Calculated properties

[r2SCAN] ZrAgZn (P63/mmc): meta-GGA (r2SCAN) adsorption energy for *F = -2.145 eV
[r2SCAN] tetragonal TaSiAs(001) surface (#129): meta-GGA (r2SCAN) adsorption energy for *F = -0.083 eV
[r2SCAN] trigonal TbFe₂Al(101̄0) surface (#164): meta-GGA (r2SCAN) adsorption energy for *F = -2.928 eV
[r2SCAN] orthorhombic Ta₂Rh₃Pd₃(112) surface (#47), slab: large: meta-GGA (r2SCAN) adsorption energy for *F = -1.576 eV
[r2SCAN] tetragonal TiW₇ (#123): meta-GGA (r2SCAN) adsorption energy for *F = -1.845 eV
[r2SCAN] Ti6SiN4 (Cmcm), (130) surface: meta-GGA (r2SCAN) adsorption energy for *F = -2.615 eV
[r2SCAN] tetragonal Mn₃Co₄Si(100) surface (#139): meta-GGA (r2SCAN) adsorption energy for *F = -1.441 eV
[r2SCAN] cubic Hf₄N(111) surface (#221), slab: large: meta-GGA (r2SCAN) adsorption energy for *F = -3.072 eV
[r2SCAN] orthorhombic HfTiZnN(010) surface (#63), slab: large: meta-GGA (r2SCAN) adsorption energy for *F = -1.603 eV
[r2SCAN] orthorhombic HfTiN(100) surface (#65): meta-GGA (r2SCAN) adsorption energy for *F = -3.296 eV
[r2SCAN] monoclinic HfTa₅C₄(100) surface (#12), slab: large: meta-GGA (r2SCAN) adsorption energy for *F = -2.50 eV
[r2SCAN] orthorhombic TiGeSi (#43), slab: large: meta-GGA (r2SCAN) adsorption energy for *F = -1.427 eV